First-principles data

Formula; Symmetry; Method; Remark; Result
ordered Mg₀.₈Zn₀.₂S₀.₄Te₀.₆; Imm2, #44; GGA-PBEsol; -; "direction-averaged hole mass mh (harmonic mean) 0.528 m_e; Hill shear modulus 15.69 GPa; Hill-averaged Young's modulus 42.23 GPa; highest zone-center phonon frequency of the computed cell 353.3 cm⁻¹; isotropic Poisson ratio (VRH) 0.346; polycrystalline longitudinal sound velocity 4.259 km/s"
GaAl₆Sb₇; R3m, #160; vdW-DF3-opt2; -; direction-averaged hole mass mh (harmonic mean) 0.139 m_e
GaBrI₂; Cm, #8; BEEF-vdW; doubtful; direction-averaged hole mass mh (harmonic mean) 1.240 m_e
ordered Cd₀.₁₂₅Hg₀.₃₇₅Zn₀.₅S; P3m1, #156; GGA-PBEsol; -; "direction-averaged hole mass mh (harmonic mean) 0.230 m_e; Hill shear modulus 22.58 GPa; Hill-averaged Young's modulus 60.89 GPa; single-crystal elastic constant C11 93.37 GPa; single-crystal elastic constant C12 51.63 GPa"
AgAuAs₂O₄; Pm, #6; HSE; -; direction-averaged hole mass mh (harmonic mean) 0.551 m_e
Cu2TiCl6; R3; HSE06+D3(BJ); doubtful; direction-averaged hole mass mh (harmonic mean) 1.314 m_e
ScZnAlO₄; R3m, #160; GGA-PBEsol; doubtful; direction-averaged hole mass mh (harmonic mean) 1.766 m_e
CuGaC₄PN₃; R3m, #160; GAM; doubtful; direction-averaged hole mass mh (harmonic mean) 3.098 m_e
In4Ga2P3As3; P3m1; rSCAN; -; direction-averaged hole mass mh (harmonic mean) 0.102 m_e
ScSbO₄; P2₁/c, #14; mTASK; -; direction-averaged hole mass mh (harmonic mean) 1.869 m_e
SrCaMgAsSb; Cmc21; DFT-LDA; -; direction-averaged hole mass mh (harmonic mean) 0.340 m_e
LaSeO₃Cl; P2₁/m, #11; r²SCAN; doubtful; direction-averaged hole mass mh (harmonic mean) 4.846 m_e
BaPdO₃; R3̄, #148; r²SCAN; doubtful: two programs disagree under PBEsol; direction-averaged hole mass mh (harmonic mean) 3.136 m_e
ordered Cs₀.₅Na₀.₅CdAs; P3̄m1, #164; r²SCAN; -; direction-averaged hole mass mh (harmonic mean) 0.091 m_e
AgPbInS₃; Cm, #8; GGA-PBEsol; doubtful; direction-averaged hole mass mh (harmonic mean) 1.225 m_e
Sr₂Cu₂MgO₂S₂; I4/mmm, #139; r²SCAN; doubtful; direction-averaged hole mass mh (harmonic mean) 0.909 m_e
Be₂PAt; I4̄2d, #122; r²SCAN; -; direction-averaged hole mass mh (harmonic mean) 0.334 m_e
PtTeO4; I-4; optB86b-vdW; doubtful: the gap is so narrow that the bands may be inverted; direction-averaged hole mass mh (harmonic mean) 3.076 m_e
Mg₄OTe₃; R3m, #160; GGA-PBEsol; -; direction-averaged hole mass mh (harmonic mean) 0.371 m_e
Rb₂BeO₂; Ibam, #72; AM05; -; direction-averaged hole mass mh (harmonic mean) 2.734 m_e
Sc₄GeO₈; C2/m, #12; DFT-LDA; doubtful; direction-averaged hole mass mh (harmonic mean) 6.551 m_e
SrY₂Te₄; P2/m, #10; GAM; -; "direction-averaged hole mass mh (harmonic mean) 0.390 m_e; Hill shear modulus 17.37 GPa; Hill-averaged Young's modulus 42.95 GPa; isotropic Poisson ratio (VRH) 0.237; polycrystalline longitudinal sound velocity 3.267 km/s; polycrystalline shear wave velocity 1.919 km/s"
Sr₂Sn₃O₈; C2/m, #12; r²SCAN+D3(BJ)-ATM; -; "direction-averaged hole mass mh (harmonic mean) 4.457 m_e; highest zone-center phonon frequency of the computed cell 623.9 cm⁻¹"
Cd₆S₃Se₂Te; P31m, #157; GGA-PBEsol; -; "direction-averaged hole mass mh (harmonic mean) 0.202 m_e; Hill shear modulus 15.56 GPa; Hill-averaged Young's modulus 42.54 GPa; single-crystal elastic constant C11 75.14 GPa; single-crystal elastic constant C12 44.71 GPa"
Zn₇Se₆Te; Imm2, #44; r²SCAN+D3(BJ)-ATM; -; direction-averaged hole mass mh (harmonic mean) 0.340 m_e
Y₂ZnTiO₆; R3̄, #148; r²SCAN; -; direction-averaged hole mass mh (harmonic mean) 1.044 m_e
sodium thioantimonate; P4̄3m, #215; LDA+SOC; doubtful; direction-averaged hole mass mh (harmonic mean) 2.566 m_e
ordered Mg₀.₆Hg₀.₄Se; R3m, #160; r²SCAN+rVV10; -; direction-averaged hole mass mh (harmonic mean) 0.249 m_e
NaFeO₆Cl; P312, #149; r²SCAN; -; "direction-averaged hole mass mh (harmonic mean) 1.787 m_e; maximum site-projected spin moment 1.678 Bohr magnetons"
TlGa₄AlP₆; P3m1, #156; SG4; -; direction-averaged hole mass mh (harmonic mean) 0.254 m_e
Pb2Hg2ZnS5; I-4m2; GGA-PBEsol; -; direction-averaged hole mass mh (harmonic mean) 0.797 m_e
Cs₂Cd₂F₄BrCl; I4mm, #107; r²SCAN+D4; doubtful; direction-averaged hole mass mh (harmonic mean) 3.285 m_e